crystal  space group  theory  volume [A^3/atom]
SrAl2HfO6  P4/mmm  MACE-MPA-0+D3(BJ) (machine-learned potential)  10